DFT results

| Formula | Space group | Theory | Remark | Formation energy [eV/atom] |
|---|---|---|---|---|
| C3Si5 | Amm2 | PBE | doubtful: it includes the strain energy of another functional's geometry | 0.51 |